* In6SbAs2P3 [P31m], -1% equibiaxial strain in (0001): PET-MAD-S 1.6 (machine-learned potential) lowest optical phonon frequency at Γ (imaginary shown as negative) 48.53 cm^-1
* ScN [P63mc], on the lattice of InN: GGA-PBEsol lowest optical phonon frequency at Γ (imaginary shown as negative) 170.2 cm^-1